MoO2 (No. 225), F-for-O substitution, 1 out of 32; PBEsol+DMFT; max. long-lived d moment (PM state) 1.830 Bohr magnetons; largest instantaneous d-electron local moment 2.167 Bohr magnetons